First-principles data

rhombohedral Ga<sub>2</sub>AlB<sub>2</sub>Sb<sub>5</sub> (space group No. 160) by HSE06 -> calculated E<sub>gap</sub> 0.22 eV
orthorhombic TaNbGe (space group No. 69) by SevenNet-0 (machine-learned potential) -> lowest zone-center optical phonon frequency (negative if imaginary) 61.39 cm-1
monoclinic Ag<sub>4</sub>InSn<sub>3</sub>Sb<sub>4</sub> (space group No. 6) by GGA-PBEsol -> formation energy from the elements 0.04 eV/atom
monoclinic HfSnPt<sub>2</sub>Se<sub>8</sub> (space group No. 10) by rVV10 -> formation energy from the elements -0.53 eV/atom
monoclinic Al<sub>2</sub>B<sub>2</sub>N<sub>2</sub>SbAs (space group No. 8), on the lattice of Ga2B2N2SbAs by r²SCAN -> avg. NN distance r<sub>NN</sub> 1.839 Å, mean distance between the aluminum site and the 3 closest atoms 1.999 Å
Ba2Cu (space group I4/mmm) by GGA-PBEsol -> volume per atom 36.9 A^3/atom
Hf4SnC2Se (space group P-6m2) by TPSS -> volume per atom 16.6 A^3/atom
orthorhombic Sc<sub>4</sub>In<sub>3</sub>N<sub>7</sub> (space group No. 71) by PET-OMat-S+D3(BJ) (machine-learned potential) (remark: without LO-TO splitting) -> highest Γ-point phonon frequency 630 cm-1
In2Ga3P3Te2Se (space group Pmm2) by GGA-PBEsol -> bulk modulus 52 GPa
SnPt3Te8 (space group C2/m) by r2SCAN+D3(BJ) -> lowest zone-center optical phonon frequency (negative if imaginary) 31.26 cm-1
tetragonal AgSc<sub>2</sub>AsSe<sub>2</sub> (space group No. 119) by MS0 -> electron effective mass 1.15 m_e
cubic HfTa<sub>3</sub>CN<sub>3</sub> (space group No. 221) by GGA-PBEsol -> lowest zone-center optical phonon frequency (negative if imaginary) 106.0 cm-1
tetragonal LaSnP<sub>2</sub> (space group No. 123) by r²SCAN (remark: doubtful: the cell and its end members may not have kept one structure) -> energy of mixing ΔE<sub>mix</sub> (reference states: SnP and LaP, both in space group Fm-3m) 150.0 meV per atom
tetragonal Mg<sub>2</sub>SnSiN<sub>4</sub> (space group No. 121), -4.5% uniaxial strain along [100] by r2SCAN+D3(BJ) (remark: without LO-TO splitting) -> highest Γ-point phonon frequency 803 cm-1
tetragonal TaMoSi<sub>2</sub>As<sub>2</sub> (space group No. 99) by GGA-PBEsol -> lowest zone-center optical phonon frequency (negative if imaginary) 120.2 cm-1
orthorhombic CrPd<sub>2</sub> (space group No. 69) by PBEsol+DMFT -> maximum long-time d-shell magnetic moment in the paramagnetic phase 4.062 μB, largest instantaneous d-shell magnetic moment 4.194 μB